First-principles data

In experiments on unstrained MgF2 (P42/mnm), the band gap is 12.0 eV. At the GW (G0W0 from PBEsol) level, rutile MgF2 (space group P42/mnm) (+3% biaxial (110) strain at constant perpendicular cell length) shows a calculated minimum direct band gap of 10.98 eV.
According to DFT (LDA), the Lu-Co-Ga compound Lu2CoGa8 (space group P4/mmm) has a DOS near EF (about ±0.4 eV) of 0.339 states/eV per atom.
At the HSE06+D3 level, XeF4 (space group I4/m) (pressurized to 4 GPa) (remark: without LO-TO splitting) shows a highest-frequency Γ mode without LO–TO splitting of 579 cm-1.
At the DFT (LDA) level, MgO10 (magnesium oxide) (space group P4/mmm) shows a calculated energy band gap of 0.00 eV.
At the GLLB-SC level, Cd5ZnSSe5 (space group P3m1) (-3% biaxial strain parallel to (0001)) shows an electron effective mass m* of 0.11 m_e.
According to DFT (LDA), the Ti-W compound Ti2W3 (space group R-3m) has a calculated energy band gap of 0.00 eV.
At the GFN1-xTB (tight binding) level, BeCu2I4 (beryllium copper iodide) (space group I-42m) shows a bulk modulus K of 26 GPa.
According to CHGNet 0.3.0+D3(BJ) (machine-learned potential), antiperovskite Sr3GeO (space group Pnma) (-0.75% biaxial strain parallel to (001)) has an energy difference ΔE with respect to the unstrained lattice of 0.442 meV atom⁻¹ and an average in-plane normal stress (+ tensile, − compressive) of -0.386 GPa.
At the HSE03 level, the La-Co-Zn compound LaCoZn6 (space group P4/mmm) (remark: not the ground state) shows a DOS near EF (about ±0.2 eV) of 0.445 states/eV per atom, a degree of spin polarisation around EF of -4.96 % and a largest atomic spin magnetic moment of 2.021 μB.
According to DFT-PBEsol, the Li-Ti-Ir-Sn compound LiTiIrSn (space group F-43m) has a static εr of 31.6.
According to DFT-PBEsol, Na3VSSe3 (space group R3m) has an arithmetic mean of the Voigt and Reuss shear moduli of 3.02 GPa, a Young's modulus E in the Hill approximation of 8.08 GPa, an elastic tensor component C11 of 11.80 GPa, an elastic tensor component C12 of 4.97 GPa and an elastic tensor component C13 of 7.80 GPa.
According to vdW-DF-cx, Cd3Mg3SSe5 (space group P3m1) has a heat of formation of -0.97 eV atom⁻¹.
According to DFT-PBEsol, antifluorite Mg2Ge (-1% biaxial strain parallel to (111)) has an energy difference ΔE with respect to the unstrained lattice of 1.831 meV atom⁻¹ and an average in-plane normal stress (+ tensile, − compressive) of -1.315 GPa.
At the DFT (r2SCAN) level, BeMg2SeTe2 (space group Imm2) (+2.4% biaxial strain parallel to (010)) shows a volume of 28.2 Å^3/atom.
At the DFT (LDA) level, the K-Cd-Sn compound K2CdSn (space group Cmcm) (remark: without LO-TO splitting) shows a highest-frequency Γ mode without LO–TO splitting of 201 cm-1.
At the hybrid DFT (HSE06) level, the Sr-Au-Ga compound SrAuGa6 (space group P4/mmm) shows a calculated energy band gap of 0.00 eV.
At the rSCAN level, Pb2Zn2STe3 (space group R3m) shows a calculated minimum direct band gap of 1.040 eV.
According to MACE-MPA-0 (machine-learned potential), fluorite CaF2 (-3% biaxial strain parallel to (110)) has an energy difference ΔE with respect to the unstrained lattice of 10.34 meV atom⁻¹ and an average in-plane normal stress (+ tensile, − compressive) of -4.183 GPa.
At the MACE-MPA-0 (machine-learned potential) level, the V-W-Ir compound V4WIr5 (space group P4/mmm) shows an elastic tensor component C44 of 122.0 GPa, a Hill-averaged Poisson ratio of 0.292, a polycrystalline P-wave velocity of 5.284 km/s, a transverse sound velocity vt of the polycrystalline aggregate of 2.864 km/s and a Debye temperature derived from elastic moduli of 393.8 K.
At the PET-OMat-S (machine-learned potential) level, Cs4Ag2AsSb (space group Amm2) shows a heat of formation of -0.39 eV atom⁻¹.
At the DFT-PBEsol level, the Hf-Mo-Nb compound HfMoNb (space group P4/nmm) shows a volume of 17.9 Å^3/atom.
According to PET-OMat-S (machine-learned potential), the U-Pt-Au compound UPt4Au (space group F-43m) (remark: without LO-TO splitting) has a highest-frequency Γ mode without LO–TO splitting of 256 cm-1.
According to PET-OMat-S (machine-learned potential), monoclinic Ga2Se3 ([100], [010] shear strain component = +1.8%) has an energy difference ΔE with respect to the unstrained lattice of 0.525 meV atom⁻¹ and a shear stress component of 0.369 GPa.
According to BEEF-vdW, NbS2 (space group P63mc) has a volume of 21.2 Å^3/atom.